Q: What does ωB97M-V//PBE0-D3(BJ) give for gaseous NbCl3?
A: The ground-state spin multiplicity is 3.

Task: estimate the harmonic transition-state theory on optB88-vdW//rev-vdW-DF2 result for CH3NC(ads) → CH2NC(ads) + H(ads) on Si-terminated RhSi(011) (MnP type, axes b < a < c) (remark: the same calculation in rev-vdW-DF2 missed its lab check on barriers).
Answer: log10 of the forward rate constant in s⁻¹ (200 °C) 1.1, log10 of the forward rate constant in s⁻¹ (300 °C) 3.2, log10 of the forward rate constant in s⁻¹ (400 °C) 4.7 and log10 of the backward rate constant in s⁻¹ (300 °C, per site at unit coverages) 3.5

Task: estimate the PBEsol on r2SCAN geometries result for interstitial Ni in WSi2 in I4/mmm (remark: not checked against measurements; may not be converged with the cell's size).
Answer: solution energy (against bulk Ni) 1.74 eV

Q: What does LDA give for w-Zn0.67Mg0.33O with 2.08% Se on the anion sublattice (single-domain, fully relaxed Zn32Mg16O47Se supercell, one special quasi-random structure) (remark: the same calculation in r2SCAN+rVV10 missed its lab check)?
A: The piezoelectric constant d33 is 15.3 pm/V, the piezoelectric constant d31 is -7.1 pm/V, the piezoelectric constant d15 is -11.7 pm/V and the piezoelectric constant d33,f of a clamped film (along c) is 7.46 pm/V.

Task: estimate the PBEsol ΔSCF on r2SCAN+rVV10 geometries result for a C atom (bonded to 3 H and C; one of 3 alike) of gaseous triethylphosphine (PEt3) (isolated molecular species).
Answer: core-level C 1s binding energy (from the vacuum level, calibrated to one measured line) 290.50 eV and core-level C 1s binding-energy shift (relative to C bonded to 4 H in gaseous CH4) -0.34 eV

Q: What does PBEsol + dilute-defect thermodynamics with r2SCAN vibrations give for Si on Zr's site in Zr2Si in I4/mcm (remark: not checked against measurements)?
A: The log10 of the equilibrium concentration per lattice site at 400 °C (stoichiometric crystal) is -17.6, the log10 of the equilibrium concentration per lattice site at 400 °C (0.2 at.% excess Si) is -2.7 and the log10 of the equilibrium concentration per lattice site at 400 °C (0.2 at.% excess Zr) is -35.2.

Task: estimate the HSE06 result for a Rh_Hf center in monoclinic HfO2 in P21/c (total magnetization (μB): 1 for q = -4, 0 for q = -5) (remark: one charge is never the lowest (negative U); the host also self-traps holes; such energies were too low in their lab check).
Answer: vertical emission energy if radiative (hole capture at charge -5) 4.01 eV

Q: What does harmonic transition-state theory on r2SCAN+rVV10//rev-vdW-DF2 give for the reaction SiOC(CH3)(CHC(CH3)(O))* → acac* + Si* on Ru/Si-terminated CsCl-type RuSi(110) (acac: acetylacetonate) (remark: the same calculation in rev-vdW-DF2 missed its lab check on barriers)?
A: The log10 of the forward rate constant in s⁻¹ (200 °C) is 1.0, the log10 of the forward rate constant in s⁻¹ (300 °C) is 3.0, the log10 of the forward rate constant in s⁻¹ (400 °C) is 4.4 and the log10 of the backward rate constant in s⁻¹ (300 °C, per site at unit coverages) is 9.0.

Q: What does r2SCAN+rVV10 give for the etch step (*Ge)2GeCl2 → the surface without it + GeCl2(g) (GeCl2 leaving; once the site has reacted with 1 Cl2) on Cl-terminated Ge(100)-(2×1), one Cl per dimer atom (surface area of 1.28 nm² per cell) (remark: includes the strain of a crowded layer)?
A: The zero-point correction to the activation barrier is -0.04 eV and the zero-point correction to the reaction energy (to the separated products) is -0.07 eV.

Task: estimate the HSE06 (partly with r2SCAN force constants) + T-matrix and Boltzmann transport result for interstitial Cu in β-Ga2O3 in C2/m (charge +1, no free-carrier scattering, 1e20 defects/cm³, averaged over directions) (remark: the same calculation in r2SCAN missed its lab check on dopants that give free carriers; the defect's scattering is probably a little low; probably a little high, from the phonon mesh).
Answer: reduction of the lattice thermal conductivity at 300 K 15 % and added thermal resistivity at 300 K 11 m K/kW

Q: What does r2SCAN give for an In atom (bonded to 4 O and 1 H; to 5 O without the defect; 2.15 Å from the defect) at an O vacancy holding one H (charge +1; as H on metal; the missing O was bonded to 2 In and 1 Ga; nearest metals Ga at 1.8 Å, In at 2.3 Å, In at 2.7 Å, Zn at 3.2 Å and In at 3.5 Å) in amorphous InGaZnO4 of low density (4.75 g/cm³) (remark: such values missed their lab check, which had only other elements; a learned potential made the glass)?
A: The quadrupole coupling C_Q of ¹¹⁵In is 494 MHz and the field-gradient asymmetry η is 0.84.

Task: estimate the LDA result for wz-AlN with a cation-site Sb concentration of 8.33% (zero external stress, random alloy modelled by one Al44Sb4N48 SQS).
Answer: static permittivity perpendicular to c (at fixed strain) 10.88 and static permittivity along c (at fixed strain) 13.17

Task: estimate the HSE06 on r2SCAN geometries result for an O atom (bonded to 1 In and 3 Zn at 1.96 to 2.22 Å) in amorphous In-Ga-Zn oxide (In:Ga:Zn = 1:1:4) (defect-free, quenched sample 2) (remark: such values missed their lab check; a learned potential made the glass).
Answer: quadrupole coupling C_Q of ¹⁷O -3.12 MHz

Q: What does r2SCAN give for Cl substitution for Al at the coincidence-lattice interface between Al3Sc(111) and O-terminated α-quartz SiO2(0001) (Al-site substitutional solute 0.6 Å off the interface plane, 1 solute per 0.87 nm², 3:4 surface-cell ratio, 30° in-plane rotation, SiO2 under 1.7% and 1.7% strain) (remark: not checked against measurements; an idealized interface, with no sites tried inside the SiO2; the partner has distorted; a lower structure may exist; the solute relaxes over 1 Å off that site)?
A: The segregation energy from a substitutional site in bulk Al3Sc (negative if bound) is -2.69 eV.

Q: What does HSE06 give for an O vacancy with added H near the interface of amorphous Al2O3 on amorphous SiO2 (1.2 Å into the amorphous Al2O3 from interface 1) (remark: one site in one model; this method missed its lab check)?
A: The transition level above valence band of amorphous Al2O3 (+1/-1) is 4.29 eV.

Q: What does rev-vdW-DF2//r2SCAN+rVV10 give for the reaction [C2H3O2]* + Ru(tmm)(CO)3 → [C2H3O2]Ru(tmm)(CO)2* + CO (Ru(tmm)(CO)3 = tricarbonyl(trimethylenemethane)ruthenium) at a full inhibitor layer of acetic acid (bound by AcOH → C2H3O2* + ½ H2; 7.4 per nm²), less one molecule per cell, on W (110), bare (A = 1.48 nm² per cell) (remark: not checked against measurements)?
A: The reaction energy (from the separated reactants to the adsorbed products) is 1.54 eV and the reaction energy (from the separated reactants to the separated products) is 1.66 eV.

Task: estimate the ωB97M-V/SMD//B3LYP-D4 result for the wet-etch step in which aqueous HF2⁻ breaks the Si-O bond of the SiO2 cluster model Si(OH)3-OSi(OH)3 (1 M etchant, 3 more waters treated explicitly, associative channel) (remark: this method missed its lab check; the change with temperature is unreliable).
Answer: Gibbs energy barrier at 80 °C (largest rise from the reactants or any minimum reached first) 51.5 kJ/mol and log10 of the Eyring rate per bond in s⁻¹ (80 °C, 1 mol/L of etchant) 5.2

Task: estimate the PBEsol ΔSCF on r2SCAN+rVV10 geometries result for an Al atom (in AlCl2; bonded to 2 Cl, and to 3 Rh of the surface) of the adsorbed product of the step AlCl3 → AlCl2* + Cl* on bare (111)-oriented rhodium surface (adsorbate coverage of 1.01 per nm²) (remark: its lab check passed, but had no case like this; its calibration, in a metal, may not carry over; the product may have lower forms).
Answer: core-level Al 2p3/2 binding energy (from the Fermi level, calibrated to one measured line) 72.98 eV

Task: estimate the RPBE on r2SCAN+rVV10 geometries result for a wurtzite Al0.67Sc0.33N(0001) capacitor with short-circuited Al(111) electrodes (8 cation planes thick, ordered alloy with zigzag chains of the rarer cation, fcc Al strained to fit the film, abrupt single-domain model, with 2/3 N added for each outermost cation at its top interface, polarized away from the top interface) (remark: the same calculation in HSE06 missed its lab check; an electrode reconstructed).
Answer: electron barrier (interface that the polarization points away from) 0.85 eV, electron barrier (interface that the polarization points toward) 0.91 eV, hole barrier (interface that the polarization points away from) 2.10 eV and hole barrier (interface that the polarization points toward) 2.04 eV

Task: estimate the rev-vdW-DF2 result for the reaction Rh(CH2CHCH2)3(g) + AlI3(g) + 3/2 H2(g) → RhAl(s) + 3 CH3CHCH2(g) + 3/2 I2(g) (remark: this method missed its lab check, putting depositions too far uphill).
Answer: electronic reaction energy -1.34 eV, reaction free energy with each gas at 1 bar (200 °C) -2.17 eV, reaction free energy with each gas at 1 bar (300 °C) -2.38 eV and reaction free energy with each gas at 1 bar (400 °C) -2.59 eV

Q: What does ωB97M-V//r2SCAN+rVV10 give for tricarbonyl(trimethylenemethane)ruthenium adsorbed on a full inhibitor layer of butyl(dimethylamino)dimethylsilane (bound by SiMe2(nBu)(NMe2) + H* → SiC6H15* + C2H7N; 2.1 per nm²), less one molecule per cell, on amorphous SiO2 surface with an OH density of 4.1 nm⁻² (A = 1.45 nm² per cell) (remark: not checked against measurements; one patch of a glass that a learned potential made; the slab has a lower form)?
A: The molecular adsorption energy (negative if bound) is -0.74 eV.

Task: estimate the r2SCAN+rVV10//rev-vdW-DF2 result for the reaction Mo(N(CH3)2)2(NH)* + H* → Mo(N(CH3)2)(NH)* + HN(CH3)2* on Mo/N-terminated β-Mo2N(001) (remark: the same calculation in rev-vdW-DF2 missed its lab check; the saddle is only one stage's, and another may be higher; DFT didn't follow the whole path).
Answer: activation barrier from the separately adsorbed reactants 1.89 eV

Q: What does binary-encounter-Bethe (BEB) theory on Hartree-Fock orbitals with an ωB97M-V threshold give for gaseous InMe3(OMe2) (name: (dimethyl ether)trimethylindium) (remark: not checked against measurements)?
A: The electron-impact ionization rate coefficient (Maxwellian electrons, kT = 2 eV) is 7.2e-16 m³/s, the electron-impact ionization rate coefficient (Maxwellian electrons, kT = 3 eV) is 4.8e-15 m³/s, the electron-impact ionization rate coefficient (Maxwellian electrons, kT = 5 eV) is 2.8e-14 m³/s and the electron-impact ionization rate coefficient (Maxwellian electrons, kT = 10 eV) is 1.4e-13 m³/s.

Task: estimate the PBE0-D3(BJ)//ωB97X-D3(BJ) result for the VS + S⁺ + 2e⁻ channel in the electron ionization of gas-phase VS2 (remark: not checked against measurements).
Answer: thermochemical threshold energy at 0 K 14.23 eV

Task: estimate the transition-state theory on optB88-vdW//r2SCAN+rVV10 result for the reaction MoO2Cl2 → MoO2Cl* + Cl* at a full inhibitor layer of aniline (bound by aniline → C6H6N* + ½ H2; 2.6 per nm²) on Mo (110), bare (in-plane cell area 1.54 nm², pressure of the gas 10 Pa) (remark: not checked against measurements; from a constrained structure, not a true saddle; the adsorbed precursor is ionized, so this holds only at about one per cell; the top may be a constrained point on the way into the layer; with estimated vibrations).
Answer: log10 of the rate constant of the reaction from the adsorbed state in s⁻¹ (400 °C) 4.0

Q: What does r2SCAN give for an O atom (bonded to 4 Zn; 3.01 Å from the defect) at an O vacancy (charge 0; the missing O was bonded to 2 Ga and 1 Zn; nearest metals Ga at 1.4 Å, Ga at 1.6 Å, Zn at 1.7 Å, Zn at 3.3 Å and Zn at 3.4 Å) in amorphous GaZnO_x (Ga/Zn = 1/5) (remark: such values missed their lab check; a learned potential made the glass)?
A: The quadrupole coupling C_Q of ¹⁷O is -2.11 MHz and the field-gradient asymmetry η is 0.26.

Task: estimate the ωB97X-D3(BJ) result for the gas-phase conversion of HfCl4 to Hf(CH3O)Cl3 via protonolysis by CH3OH with release of HCl.
Answer: Hf-O distance (new bond in the first product) 1.87 Å, Hf-O Mayer bond order (new bond in the first product) 1.17, Hirshfeld charge on the Hf in the first product 0.71 e, H-Cl distance (new bond in the second product) 1.28 Å and H-Cl Mayer bond order (new bond in the second product) 0.99

Q: What does r2SCAN+rVV10//rev-vdW-DF2 give for surface-bound TaI4 on aluminum-terminated Al3Ta(110) (remark: the same calculation in rev-vdW-DF2 missed its lab check on binding energies)?
A: The harmonic free energy of adsorption at 10 Pa (200 °C) is -2.05 eV, the harmonic free energy of adsorption at 10 Pa (300 °C) is -1.76 eV and the harmonic free energy of adsorption at 10 Pa (400 °C) is -1.48 eV.

Q: What does PBE0-D3(BJ)//ωB97X-D3(BJ) give for gaseous InCl2(NHtBu) (name: (tert-butylamido)dichloroindium) (remark: not checked against measurements; the ion is at best metastable)?
A: The adiabatic ionization energy is 8.18 eV.

Task: estimate the HSE06 ΔSCF on r2SCAN geometries result for an In atom (with a share of the trapped electrons; neighbours O at 2.13, 2.14 and 2.26 Å; nearest metal Zn at 2.57 Å; 2.4 Å from the defect) at interstitial H (charge -1; as a hydroxyl; nearest metals In at 2.4 Å, In at 2.5 Å, Ga at 2.6 Å, Zn at 2.7 Å and Zn at 2.8 Å) in amorphous In-Ga-Zn-O (In:Ga:Zn = 3:1:2) (remark: not checked against measurements; a learned potential made the glass; metals trap two of the electrons, and in HSE06 such forms are almost never as stable as charge +1; without the cell's charged background, about 0.2 eV higher per unit of positive charge).
Answer: core-level In 3d binding-energy shift (relative to its element's mean in the defect-free film) -0.26 eV

Q: What does LAK ΔSCF on r2SCAN geometries give for an O atom (neighbours Ga at 1.85 Å (which has 4 O), Ga at 1.85 Å (4 O), Zn at 2.02 Å (3 O); 3.46 Å from the defect) at an O vacancy (charge 0; the missing O was bonded to 1 Ga and 2 Zn; nearest metals Ga at 1.5 Å, Zn at 1.6 Å, Zn at 2.6 Å, Ga at 2.9 Å and Zn at 3.7 Å) in amorphous In-Ga-Zn oxide (In:Ga:Zn = 1:3:6) (remark: not checked against measurements; a learned potential made the glass; includes a lasting rearrangement of the glass)?
A: The core-level O 1s binding-energy shift (relative to its element's mean in the defect-free film) is -0.20 eV.

Task: estimate the ωB97M-V/SMD//B3LYP-D4 result for the aqueous reaction H2O + H8O13Si8 (SMILES O[Si]12O[SiH]3O[SiH]4O[SiH]5O[SiH](O3)O[SiH](O[SiH](O5)O[SiH](O4)O1)O2) → H10O14Si8 (SMILES O[SiH]1O[SiH]2O[SiH]3O[SiH](O1)O[SiH]1O[SiH](O3)O[SiH](O2)O[Si](O)(O)O1) (undissociated solutes at 1 mol L⁻¹ in pure water, no explicit solvent molecules) (remark: checked against only a few measurements).
Answer: Gibbs energy of reaction at 25 °C 22.9 kJ/mol and electronic energy of reaction -5.3 kJ/mol